The band of the bend of OH bonded to Si (the highest in wavenumber of 3 such; one mode per cell) at the reacting site after the step O-H* + RuCpEt(CO)2 → O-Ru(C5H5)(CO)2* + C2H6 on α-cristobalite SiO2(101) surface with 4.9 single silanol groups per nm² (1.6 nm² cell) was studied in r2SCAN+rVV10 (remark: such values missed their lab check in r2SCAN+rVV10; the product may have lower forms), where its harmonic wavenumber equals 1091 cm-1 and its harmonic wavenumber with D in place of H equals 818 cm-1.